Computed values

* LiAgPbMnCl$_{6}$ (No. 146): r2SCAN formation energy -1.43 eV atom⁻¹
* Ga$_{7}$AlAsSb$_{7}$ (No. 160), neutral Al$_{Sb}$ defect (site 7 of 7), 48-atom supercell, referenced to the pure elements: r2SCAN defect formation energy 1.73 eV
* NaInTiF$_{6}$ (No. 149), Cl$_{F}$ defect, sublattice concentration 1/18: LDA theoretical largest E$_{g}$ near the Fermi energy 2.456 eV, theoretical highest occupied to lowest unoccupied eigenvalue gap 2.456 eV
* MgP$_{2}$ (No. 96), Ca$_{Mg}$ defect, sublattice concentration 1/16: TM theoretical largest E$_{g}$ near the Fermi energy 1.379 eV, theoretical highest occupied to lowest unoccupied eigenvalue gap 1.379 eV